{"compound": "BaCe₂Se₃", "space_group": "P3̄m1", "method": "MACE-MPA-0 (machine-learned potential)", "bulk modulus [GPa]": 53}
{"compound": "Na₂AgBr₃", "space_group": "Immm", "method": "r²SCAN", "volume [Å³ per atom]": 26}
{"compound": "CsAuCdSe₂", "space_group": "Cmme", "method": "SevenNet-0 (machine-learned potential)", "volume [Å³ per atom]": 33}
{"compound": "In₄GaAsBi₄", "space_group": "R3m", "method": "PET-OMat-S (machine-learned potential)", "shear modulus (Hill average) [GPa]": 14.23, "Young's modulus (Hill average) [GPa]": 37.37, "elastic constant C11 [GPa]": 55.85, "elastic constant C12 [GPa]": 25.45, "elastic constant C13 [GPa]": 18.63, "elastic constant C33 [GPa]": 62.26}
{"compound": "Ag2TlPBr6", "space_group": "R-3", "method": "GGA-PBEsol", "energy of formation [eV per atom]": -0.5}
{"compound": "Ca2PdGe", "space_group": "Amm2", "method": "GGA-PBEsol", "remark": "without LO-TO splitting", "top optical phonon [cm⁻¹]": 229}
{"compound": "Ga₄BSb₅", "space_group": "Imm2", "method": "PET-OMAD-S (machine-learned potential)", "energy of formation [eV per atom]": 0.0}
{"compound": "Cu3Au-type Pt₃Pb", "method": "LDA", "density of states within about 0.2 eV of the Fermi level [states/eV per atom]": 0.309, "mean Fermi velocity [10⁵ m/s]": 2.900}